First-principles data

HSE gives interstitial O near the interface of amorphous Al2O3 on amorphous InGa3Zn2O8 (2.9 Å into the amorphous Al2O3 from interface 2, bonded to 4 Al at charge +2, bonded to 3 Al at charge -2) (remark: one site in one model; a metastable level; the defect moves or rebonds away from this site; this method missed its lab check) a defect level (+2/+1) above E_V of a-InGa3Zn2O8 of 1.20 eV, a conduction band minimum of amorphous InGa3Zn2O8 minus the (+2/+1) charge transition level of 1.66 eV, a defect level (+2/+1) above E_V of a-Al2O3 of 0.87 eV and a conduction band minimum of amorphous Al2O3 minus the (+2/+1) charge transition level of 4.57 eV.
r²SCAN gives a single oxygen vacancy co-decorated with H and F near the amorphous HfO2/amorphous InGa3Zn2O8 heterointerface (in the amorphous InGa3Zn2O8, 0.7 Å away from interface 1) (remark: one site in one model; one charge is only metastable; the passivant doesn't stay bonded at the defect; the same calculation in HSE06 missed its lab check) a defect level (+2/+1) above E_V of a-InGa3Zn2O8 of 3.20 eV.